{"compound": "tetragonal SrLaRu2Sn2", "space_group": "P4mm", "method": "optB88-vdW", "D(E) averaged from about 0.2 eV below to about 0.2 eV above EF [states/eV per atom]": 0.802}
{"compound": "Co2GaGe", "space_group": "Fm-3m", "method": "DFT-PBEsol", "D(E) averaged from about 0.2 eV below to about 0.2 eV above EF [states/eV per atom]": 0.403, "Fermi velocity averaged over the Fermi surface [10⁵ m/s]": 4.644, "spin polarization around the Fermi energy [%]": 29.31, "G_Hill [GPa]": 60.00, "VRH Young's modulus [GPa]": 163.0, "elastic constant C11 [GPa]": 271.3}
{"compound": "perovskite Sc3AlN", "method": "DFT-r2SCAN", "D(E) averaged from about 0.2 eV below to about 0.2 eV above EF [states/eV per atom]": 0.463, "G_Hill [GPa]": 93.31, "VRH Young's modulus [GPa]": 220.7, "elastic constant C11 [GPa]": 240.6, "elastic constant C12 [GPa]": 53.45, "elastic constant C44 [GPa]": 93.13, "lab value": "Young's modulus = 249 GPa (cubic)"}
{"compound": "rhombohedral Mo4N3", "space_group": "R-3m", "method": "DFT-HSE06", "D(E) averaged from about 0.2 eV below to about 0.2 eV above EF [states/eV per atom]": 0.455}
{"compound": "orthorhombic Sc4PAs3", "space_group": "Cmmm", "system": "+3% uniaxial strain along [010], other dimensions held", "method": "DFT-PBEsol", "D(E) averaged from about 0.2 eV below to about 0.2 eV above EF [states/eV per atom]": 0.135, "energy relative to the unstrained structure [meV/atom]": 10.69, "σ (uniaxial, tension positive) [GPa]": 5.519}
{"compound": "rhombohedral Bi2Sc2AlN5", "space_group": "R3m", "method": "r²SCAN+rVV10", "D(E) averaged from about 0.2 eV below to about 0.2 eV above EF [states/eV per atom]": 0.139}
{"compound": "orthorhombic Hf2TiN", "space_group": "Immm", "method": "TM", "D(E) averaged from about 0.2 eV below to about 0.2 eV above EF [states/eV per atom]": 0.551, "Fermi velocity averaged over the Fermi surface [10⁵ m/s]": 3.486}
{"compound": "orthorhombic V3B4", "space_group": "Immm", "system": "+1% uniaxial strain along [100]", "method": "HISS", "D(E) averaged from about 0.2 eV below to about 0.2 eV above EF [states/eV per atom]": 0.265, "energy relative to the unstrained structure [meV/atom]": 1.734, "σ (uniaxial, tension positive) [GPa]": 6.880}
{"compound": "tetragonal Pt2CuAl", "space_group": "I4/mmm", "method": "DFT-HSE06", "D(E) averaged from about 0.2 eV below to about 0.2 eV above EF [states/eV per atom]": 0.185, "Fermi velocity averaged over the Fermi surface [10⁵ m/s]": 12.25}
{"compound": "tetragonal Sc2S", "space_group": "P4/nmm", "system": "+1.5% biaxial strain in the (100) plane, other dimensions held", "method": "DFT-HSE06", "D(E) averaged from about 0.2 eV below to about 0.2 eV above EF [states/eV per atom]": 0.560, "energy relative to the unstrained structure [meV/atom]": 4.885, "mean in-plane stress (negative in compression) [GPa]": 2.506}
{"compound": "trigonal Pt2Al3", "space_group": "P-3m1", "method": "DFT (LDA)", "D(E) averaged from about 0.2 eV below to about 0.2 eV above EF [states/eV per atom]": 0.174}
{"compound": "cubic TaMn4Ru", "space_group": "F-43m", "system": "+1% biaxial strain in the (111) plane", "method": "BEEF-vdW", "D(E) averaged from about 0.2 eV below to about 0.2 eV above EF [states/eV per atom]": 1.068, "energy relative to the unstrained structure [meV/atom]": 3.518, "mean in-plane stress (negative in compression) [GPa]": 4.644}
{"compound": "trigonal TiW5", "space_group": "P-3m1", "method": "DFT (LDA)", "D(E) averaged from about 0.2 eV below to about 0.2 eV above EF [states/eV per atom]": 0.452}
{"compound": "tetragonal Sr2Cr2OSe2F2", "space_group": "I4/mmm", "system": "at 12 GPa", "method": "r²SCAN-L", "D(E) averaged from about 0.2 eV below to about 0.2 eV above EF [states/eV per atom]": 0.283, "spin polarization around the Fermi energy [%]": 70.19, "maximum atom-resolved spin moment [Bohr magnetons]": 3.515}
{"compound": "WMoGa", "space_group": "I4mm", "method": "HSE12s+SOC", "D(E) averaged from about 0.2 eV below to about 0.2 eV above EF [states/eV per atom]": 0.643, "Fermi velocity averaged over the Fermi surface [10⁵ m/s]": 4.520}
{"compound": "tetragonal HfTiMoPt", "space_group": "P4mm", "method": "WC", "D(E) averaged from about 0.2 eV below to about 0.2 eV above EF [states/eV per atom]": 0.708, "Fermi velocity averaged over the Fermi surface [10⁵ m/s]": 3.548}
{"compound": "hexagonal Hf4AuZnN2", "space_group": "P-6m2", "method": "DFT-HSE06", "remark": "doubtful: the k-mesh, or the interpolation on it, may be too coarse", "D(E) averaged from about 0.2 eV below to about 0.2 eV above EF [states/eV per atom]": 0.330}
{"compound": "trigonal LiCaZnF6", "space_group": "P312", "system": "on the lattice of LiSrZnF6", "method": "revTPSS", "remark": "doubtful: a missing or small moment may come from starting with too little spin, or none", "D(E) averaged from about 0.2 eV below to about 0.2 eV above EF [states/eV per atom]": 1.092}
{"compound": "orthorhombic NbHfB2", "space_group": "Amm2", "method": "vdW-DF3-opt1", "D(E) averaged from about 0.2 eV below to about 0.2 eV above EF [states/eV per atom]": 0.353, "Fermi velocity averaged over the Fermi surface [10⁵ m/s]": 5.037}
{"compound": "tetragonal Cr2Pt3", "space_group": "I4/mmm", "method": "DFT-r2SCAN", "remark": "doubtful: it relaxed to a cell whose proportions differ from the given one's by over 8%", "D(E) averaged from about 0.2 eV below to about 0.2 eV above EF [states/eV per atom]": 0.941, "spin polarization around the Fermi energy [%]": 66.68, "maximum atom-resolved spin moment [Bohr magnetons]": 3.194}
{"compound": "rhombohedral Ga2NP", "space_group": "R3m", "system": "+1% uniaxial strain along [1-100]", "method": "HISS", "D(E) averaged from about 0.2 eV below to about 0.2 eV above EF [states/eV per atom]": 0.016}
{"compound": "cubic Rh2ZnAl", "space_group": "Fm-3m", "system": "+2% uniaxial strain along [001]", "method": "SOGGA11", "D(E) averaged from about 0.2 eV below to about 0.2 eV above EF [states/eV per atom]": 0.298, "Fermi velocity averaged over the Fermi surface [10⁵ m/s]": 7.343, "energy relative to the unstrained structure [meV/atom]": 2.920, "σ (uniaxial, tension positive) [GPa]": 3.621}
{"compound": "orthorhombic CoIrGe2", "space_group": "Pmn2_1", "system": "-1% uniaxial strain along [010]", "method": "DFT (LDA)", "D(E) averaged from about 0.2 eV below to about 0.2 eV above EF [states/eV per atom]": 0.746}
{"compound": "tetragonal Zr3MoAu2", "space_group": "P4/mmm", "system": "on the lattice of Zr3MoRh2", "method": "DFT-PBEsol", "D(E) averaged from about 0.2 eV below to about 0.2 eV above EF [states/eV per atom]": 0.874, "polarization-averaged intraband plasma energy [eV]": 4.578, "ωp (basal plane) [eV]": 4.742, "unscreened plasma frequency along c [eV]": 4.229, "mean ρ0 × λ over crystal directions [10⁻¹⁶ Ω m²]": 10.42, "basal-plane resistivity scaling figure of merit (ρ0λ) [10⁻¹⁶ Ω m²]": 9.716}
{"compound": "In2SiO", "space_group": "I-42d", "method": "HISS", "D(E) averaged from about 0.2 eV below to about 0.2 eV above EF [states/eV per atom]": 0.039}
{"compound": "tetragonal CuHf2Sb3", "space_group": "P-4m2", "method": "DFT-HSE06", "D(E) averaged from about 0.2 eV below to about 0.2 eV above EF [states/eV per atom]": 0.326}
{"compound": "FePdNi4", "space_group": "F-43m", "method": "DFT-HSE06", "D(E) averaged from about 0.2 eV below to about 0.2 eV above EF [states/eV per atom]": 0.301, "spin polarization around the Fermi energy [%]": -24.72, "maximum atom-resolved spin moment [Bohr magnetons]": 3.629}
{"compound": "orthorhombic CaPtPb2O6", "space_group": "Cmmm", "system": "+1.5% uniaxial strain along [100]", "method": "DFT-PBEsol", "remark": "doubtful: the average over energy may be far from the value at the Fermi level itself, and can even change the other way", "D(E) averaged from about 0.2 eV below to about 0.2 eV above EF [states/eV per atom]": 0.304}
{"compound": "L10 VPt", "system": "-1% uniaxial strain along [001]", "method": "DFT-HSE06", "D(E) averaged from about 0.2 eV below to about 0.2 eV above EF [states/eV per atom]": 0.418, "Fermi velocity averaged over the Fermi surface [10⁵ m/s]": 7.003, "energy relative to the unstrained structure [meV/atom]": 1.648, "σ (uniaxial, tension positive) [GPa]": -3.423}
{"compound": "rhombohedral Hf2Ta3Pt", "space_group": "R-3m", "method": "WC", "D(E) averaged from about 0.2 eV below to about 0.2 eV above EF [states/eV per atom]": 0.723}
{"compound": "Sr2RuCdO6", "space_group": "C2/m", "method": "BLYP+U", "D(E) averaged from about 0.2 eV below to about 0.2 eV above EF [states/eV per atom]": 0.510, "spin polarization around the Fermi energy [%]": 99.72, "maximum atom-resolved spin moment [Bohr magnetons]": 1.271}
{"compound": "monoclinic BaPtSb2", "space_group": "P2/m", "system": "on the lattice of BaPtAs2", "method": "DFT-PBEsol", "D(E) averaged from about 0.2 eV below to about 0.2 eV above EF [states/eV per atom]": 0.206}